Simulation summary

compound, space group, functional, E_form [eV atom⁻¹], measured
Ag2SiP2, I-42d, HSEsol, -0.13, -
Ca9Mn7Tc16O48, R3, r2SCAN, -2.11, -
AuIO4, C2/c, PBE, -0.10, -
BeF2, P41212, r²SCAN+rVV10, -3.52, "BeF2 (phase not stated): formation enthalpy = -1026.8 kJ/mol, or -3.5474 eV/atom (298 K)"